Q: What does ωB97M-V//ωB97X-D3(BJ) give for the gas-phase ion-pair formation e⁻ + GaF3(thf) → GaF2(thf)⁺ + F⁻ + e⁻ (thf: tetrahydrofuran) (remark: not checked against measurements)?
A: The 0 K thermochemical threshold energy is 9.00 eV.

Q: What does CCSD(T)//ωB97X-D3(BJ) give for the gas-phase ion-pair formation e⁻ + SiMe3(OH) → SiMe2(OH)⁺ + CH3⁻ + e⁻ (remark: not checked against measurements)?
A: The 0 K thermochemical threshold energy is 10.12 eV.

Q: What does ωB97M-V//ωB97X-D3(BJ) give for the gas-phase dissociative ionization e⁻ + YMe2(OH) → YMe(OH)⁺ + CH3 + 2 e⁻ (remark: not checked against measurements)?
A: The 0 K thermochemical threshold energy is 8.48 eV.

Task: estimate the ωB97M-V//ωB97X-D3(BJ) result for the gas-phase DI channel e⁻ + InF2(OH) → 2e⁻ + InF(OH)⁺ + F (remark: not checked against measurements).
Answer: 0 K thermochemical threshold energy 12.78 eV

Q: What does B2GP-PLYP-D3(BJ)//ωB97X-D3(BJ) give for the gas-phase dissociative ionization e⁻ + LuMe → Lu⁺ + CH3 + 2 e⁻ (remark: not checked against measurements)?
A: The 0 K thermochemical threshold energy is 8.36 eV.

Task: estimate the B2GP-PLYP-D3(BJ)//ωB97X-D3(BJ) result for the gas-phase ion-pair formation e⁻ + IrMeF3 → IrF3⁻ + CH3⁺ + e⁻ (remark: not checked against measurements; a ground state's spin is unsure).
Answer: 0 K thermochemical threshold energy 8.95 eV

Q: What does ωB97M-V//ωB97X-D3(BJ) give for the reaction ClNO2(g) + e⁻ → NO2⁺(g) + Cl⁻(g) + e⁻ (remark: not checked against measurements)?
A: The 0 K thermochemical threshold energy is 7.52 eV.

Q: What does B2GP-PLYP-D3(BJ)//ωB97X-D3(BJ) give for the gas-phase ion-pair formation e⁻ + Mo(iPrCp)2H2 → Mo(iPrCp)2H⁺ (rearranged) + H⁻ + e⁻ (remark: not checked against measurements; a ground state's spin is unsure)?
A: The 0 K thermochemical threshold energy is 8.00 eV.

Task: estimate the B2GP-PLYP-D3(BJ)//ωB97X-D3(BJ) result for the gas-phase ion-pair formation e⁻ + SiF3(OtBu) → SiF2(OtBu)⁺ + F⁻ + e⁻ (remark: not checked against measurements).
Answer: 0 K thermochemical threshold energy 11.02 eV

Task: estimate the r²SCAN-D4//ωB97X-D3(BJ) result for the gas-phase dissociative electron attachment e⁻ + Pd(allyl)(NH2) → Pd(allyl) + NH2⁻ (remark: not checked against measurements).
Answer: 0 K thermochemical threshold energy 2.51 eV

Q: What does r²SCAN-D4//ωB97X-D3(BJ) give for the gas-phase dissociative electron attachment e⁻ + SiCl2(OEt) → SiCl(OEt)⁻ + Cl (remark: not checked against measurements)?
A: The 0 K thermochemical threshold energy is 2.41 eV.

Task: estimate the ωB97M-V//ωB97X-D3(BJ) result for dissociative ionization of gaseous MoCl(OH) by electron impact to give MoCl + OH⁺ + 2 e⁻ (remark: not checked against measurements).
Answer: 0 K thermochemical threshold energy 17.01 eV

Task: estimate the r²SCAN-D4//ωB97X-D3(BJ) result for the gas-phase dissociative electron attachment e⁻ + MoO2Cl(NEtMe) → MoO2Cl + NEtMe⁻ (remark: not checked against measurements).
Answer: 0 K thermochemical threshold energy 3.11 eV

Task: estimate the r²SCAN-D4//ωB97X-D3(BJ) result for the gas-phase dissociative electron attachment e⁻ + CF2ICF2I → CF2ICF2 + I⁻ (parent molecule: tetrafluoro-1,2-diiodoethane) (remark: not checked against measurements).
Answer: 0 K thermochemical threshold energy -0.99 eV

Q: What does PBE0-D3(BJ)//ωB97X-D3(BJ) give for the gas-phase dissociative electron attachment e⁻ + ZrF(OH) → Zr(OH)⁻ + F (remark: not checked against measurements; a ground state's spin is unsure)?
A: The 0 K thermochemical threshold energy is 6.11 eV.

Q: What does PBE0-D3(BJ)//ωB97X-D3(BJ) give for the gas-phase dissociative electron attachment e⁻ + Si(nPr)(OMe)3 → Si(nPr)(OMe)2 + OCH3⁻ (remark: not checked against measurements)?
A: The 0 K thermochemical threshold energy is 3.56 eV.